Computed values

orthorhombic Sr(OH)$_2$(201) (Pnma, no. 62) | r2SCAN+rVV10 | surface energy per unit area: 0.5 J m-2
Ti2Pt3 (Cmcm), (110) surface | r²SCAN | surface energy per unit area: 1.9 J m-2
trigonal Ir$_2$Pd(01-12) (P-3m1, no. 164) | r²SCAN | surface energy per unit area: 2.4 J m-2
tetragonal Ir$_2$NbAl(101) (I4/mmm, no. 139) | r²SCAN | surface energy per unit area: 2.4 J m-2
rhombohedral Sb$_8$Te$_9$(10-11) (R-3m, no. 166) | r2SCAN+rVV10 (remark: perhaps lowered by a distortion) | surface energy per unit area: 0.4 J m-2
orthorhombic NbW(110) (Cmmm, no. 65) | r²SCAN | surface energy per unit area: 3.2 J m-2
triclinic Tl$_2$CN$_2$(01-2) (P-1, no. 2) | r2SCAN+rVV10 | surface energy per unit area: 0.3 J m-2
Sr3FeN3 (P63/m), (0001) surface | r²SCAN | surface energy per unit area: 0.7 J m-2
monoclinic Ag$_5$Au$_5$Zn$_2$(010) (C2/m, no. 12) | r²SCAN | surface energy per unit area: 1.0 J m-2
hexagonal HfBe$_5$(0001) (P6/mmm, no. 191) | r²SCAN | surface energy per unit area: 2.7 J m-2
BaGa2Se4 (Cccm), (011) surface | r2SCAN+rVV10 | surface energy per unit area: 0.4 J m-2
rhombohedral YZr$_4$Ru$_5$(10-14) (R-3m, no. 166) | r²SCAN | surface energy per unit area: 2.3 J m-2
rhombohedral ZnAlAsSe(01-18) (R3m, no. 160) | r²SCAN | surface energy per unit area: 0.7 J m-2
monoclinic NaHgGe(11-1) (P2$_1$/c, no. 14) | r²SCAN | surface energy per unit area: 0.5 J m-2
orthorhombic Sm$_2$Te$_3$(010) (Immm, no. 71) | r2SCAN+rVV10 | surface energy per unit area: 0.5 J m-2
hexagonal Sc$_3$TaN$_4$(10-11) (P6$_3$/mmc, no. 194) | r2SCAN+rVV10 | surface energy per unit area: 2.7 J m-2